First-principles data

Compound, Symmetry, Case, Functional, Remark, ¹⁷⁷Hf Fermi contact hyperfine interaction [MHz], Dipolar ¹⁷⁷Hf hyperfine coupling constant T (A∥ = a_iso + 2T) [MHz]
hafnium oxide, Pca2₁, "Zr–Si defect pair (Zr_Hf–Si_Hf), charge +1, spin 1/2, about C1 symmetry, nucleus: Hf with 7 O at 2.10 to 2.24 Å, 3.62 Å from the atom with the most spin", DD-PBE0 on HSE06 geometries, the electron may be partly the host's own; the isotropic part lacks core polarization, -8.07, 0.23